Simulation summary

| crystal | space group | system | functional | remark | result |
|---|---|---|---|---|---|
| Fe9Pd3N2 | P-3m1, No. 164 | - | r²SCAN | - | cell volume per atom 11.8 A^3/atom |
| BaSrTiF6 | P3m1, No. 156 | - | r²SCAN+U | - | ΔEf -3.86 eV per atom |
| KMnAs | P4/nmm, No. 129 | - | r²SCAN | - | ΔEf -0.69 eV per atom |
| BaCu2O3 | I4_1/amd, No. 141 | - | r²SCAN | not an altermagnet | current spin polarization along the optimal direction 0.00 %; maximum altermagnetic splitting ΔE_max 0.00 eV; mean altermagnetic band splitting 0.000 eV |
| FeNb5O14 | C2/m, No. 12 | - | r²SCAN | - | net magnetic moment μ 0.00 μB/atom |
| La2Cu(SeO3)4 | P2_1/c, No. 14 | - | derived from the RPA on the spins' coupling (on r²SCAN+U's orbitals) | too small to rank the orders | RPA energy of the ferromagnetic state relative to the most stable antiparallel order 0.0 meV per magnetic atom |
| Sn5C | P-3m1, No. 164 | - | r²SCAN | - | net magnetic moment μ 0.00 μB/atom |
| Ca5Fe6O14 | Cm, No. 8 | transition: Néel | HSE06 fit to orders | - | Weiss temperature θ from exchange constants fitted to HSE06 spin-configuration energies -781 K |